First-principles data

compound & symmetry & system & theory & remark & result \\
\hline
Ge$_{2}$HgO$_{5}$ & C2/c & - & r2SCAN meta-GGA & - & net magnetization 0.00 μB per atom \\
Tl3VO4 & P63 & - & r²SCAN+rVV10 & - & volume 19.4 Å³/atom \\
HgO$_{2}$Sr & R$\bar{3}$m & - & r²SCAN+rVV10 & - & theoretical band gap 2.84 eV \\
RuTeSe & P213 & - & r²SCAN+rVV10 with the gap of HSE06, with independent particles & - & k$_{film}$(365 nm) 2.41; film n at 365 nm 4.62 \\
AlMgN$_{8}$Ti$_{6}$ & Fm$\bar{3}$m & - & r²SCAN, for the best-conducting or the mean polarisation & - & lowest plasmon energy for the most conductive or the average polarisation 2.14 eV \\
Au$_{8}$Hg$_{3}$O$_{16}$Zn & P$\bar{4}$m2 & - & r²SCAN+rVV10 & - & volume 15.0 Å³/atom \\
TiTa3S8 & P-3m1 & - & vdW-DF-cx & - & volume 18.7 Å³/atom \\
CaN$_{2}$W & R3m & - & r2SCAN meta-GGA & - & net magnetization 0.00 μB per atom \\
Os3Ge4As3 & Im-3m & - & r²SCAN+rVV10 & - & net magnetization 0.00 μB per atom \\
Au$_{2}$InLi$_{4}$Sn & I$\bar{4}$2d & - & r2SCAN meta-GGA & - & compression modulus 63 GPa \\
B$_{3}$N$_{2}$Ti$_{5}$Zn & Cmcm & - & DFT (PBEsol) & - & elastic shear modulus 164 GPa; elastic modulus 393 GPa \\
F$_{2}$O$_{3}$Ti$_{2}$ & C2 & - & r2SCAN meta-GGA & - & net magnetization 0.00 μB per atom \\
AgInTi & F$\bar{4}$3m & - & r2SCAN meta-GGA & - & elastic shear modulus 37 GPa; elastic modulus 98 GPa \\
InSbTi$_{6}$ & Pm$\bar{3}$ & - & r2SCAN meta-GGA & - & volume 18.2 Å³/atom \\
CaKS$_{3}$Si & C2/m & temperature: 300 & Boltzmann equation in r²SCAN & - & r²SCAN-calculated mean κ$_{ph}$ at 300 K 2.07 W/m·K; κ$_{lat}$ along the lowest-conductivity axis (T = 300 K, BTE, r²SCAN) 1.42 W/m·K; κ$_{L}$,max/κ$_{L}$,min at 300 K (r2SCAN, BTE) 1.76; r2SCAN Boltzmann-equation mean phonon linewidth relative to frequency at 300 K 1.99 %; ratio of coherence conductivity κ$_{c}$ to total lattice thermal conductivity κ$_{L}$ at 300 K (BTE with the r2SCAN functional) 10.60 % \\
AgCrP2S6 & P312 & - & r2SCAN meta-GGA & - & net magnetization 0.30 μB per atom \\
GeSbS & P2221 & carriers: electrons & HSE06 hybrid DFT & - & HSE06 electron effective mass along the lightest direction 0.36 m_e; maximum eigenvalue of the electron effective mass tensor at the HSE06 level 1.49 m_e; assured electron density-of-states effective mass (HSE06) 0.31 m_e; HSE06 Fermi surface complexity factor for electrons 2.5; assured Fermi surface complexity factor for electrons from HSE06 1; minimum vertical separation between the two lowest conduction bands near the CBM (HSE06) 0.17 eV \\
Hf4Ta2C5 & R-3m & - & Meep, on r²SCAN+D4 & - & WGP ER (λ = 248 nm) 36.2 dB; TM transmittance of the wire-grid polarizer at 248 nm 43 % \\
Be$_{2}$Li$_{4}$P$_{2}$Se & P$\bar{3}$m1 & - & HSE06+D3 & - & ΔE$_{f}$ -0.88 eV per atom \\
AgIn$_{2}$LiTe$_{4}$ & I$\bar{4}$ & - & r2SCAN meta-GGA & - & net magnetization 0.00 μB per atom \\
HfS$_{3}$Sn & Pnma & - & HSE06, on the structure from r²SCAN+rVV10 & - & electronic contribution to the relative permittivity at the HSE06 level 7.50 \\
HfS$_{6}$Tb$_{3}$ & Pnnm & - & r²SCAN+rVV10 & - & elastic shear modulus 49 GPa; elastic modulus 125 GPa \\
Co$_{8}$Ir & I4/mmm & - & r²SCAN+DMFT at 600 K with a fixed double counting & with mostly assumed scattering & κ$_{e}$(600 K) from paramagnetic DMFT 53.5 W/m·K \\
Fe$_{5}$O$_{8}$ & P4$_{3}$32 & - & r²SCAN+U & - & largest atomic magnetic moment 3.76 Bohr magnetons; spontaneous magnetization 0.32 T; absolute value of the spin polarization at E$_{F}$ 100 %; min(E$_{non}$-FM) − E$_{FM}$ -250 meV per magnetic atom \\
LiZrPdIn & F-43m & - & HSE06 hybrid DFT & - & theoretical smallest valence-to-conduction band separation at the same k-point 1.42 eV \\
As4S5 & P21/m & (021) surface & r²SCAN+rVV10 & - & surface energy γ 0.20 J/m^2 \\
GdInO$_{6}$W & Pna2$_{1}$ & - & HSE06 hybrid DFT & - & theoretical band gap 4.42 eV \\
rock salt CCe & - & - & r2SCAN meta-GGA & - & elastic shear modulus 42 GPa; elastic modulus 113 GPa \\
MnRh$_{2}$Sc & P4/mmm & - & r2SCAN meta-GGA & - & compression modulus 158 GPa \\
stillwellite-type AsBBaO$_{5}$ & - & - & r2SCAN meta-GGA & - & theoretical band gap 4.50 eV \\
Cu3O2 & Cmmm & - & HSE06 hybrid DFT & - & ΔE$_{f}$ -0.57 eV per atom \\
Al$_{8}$Sb$_{6}$SiTe & F$\bar{4}$3m & - & r2SCAN meta-GGA & - & ΔE$_{f}$ -0.24 eV per atom \\